{"compound": "amorphous InGaZnO4 of low density (5.24 g/cm³)", "system": "Zn atom (bonded to 4 O; 3.61 Å from the defect) at interstitial H (charge -1; as a hydroxyl; nearest metals Zn at 2.6 Å, In at 2.7 Å, In at 2.7 Å, Ga at 3.0 Å and Ga at 3.3 Å)", "method": "LAK on r2SCAN geometries", "remark": "such values missed their lab check; a learned potential made the glass; metals trap two of the electrons, and in HSE06 such forms are almost never as stable as charge +1; includes a lasting rearrangement of the glass", "zinc-67 quadrupolar coupling C_Q [MHz]": 18.2}